Calculated properties

| Formula | Symmetry | System | Method | Remark | Electron effective mass [m_0] |
|---|---|---|---|---|---|
| molybdenum oxide MoO$_{3}$ | - | two-dimensional crystal, under an in-plane biaxial strain of +0.75% | PBE | - | 0.73 |
| h-BN | P6$_{3}$/mmc | +2% biaxial strain in (0001), no Poisson relaxation | GFN1-xTB (tight binding) | - | 0.73 |
| lead zirconium titanium oxide Pb$_{2}$ZrTiO$_{6}$ | P4/mmm | - | PBEsol | doubtful | 0.74 |
| BGa$_{2}$P$_{3}$ | Imm2 | under biaxial strain of +3% in the (001) plane | RPBE | - | 0.34 |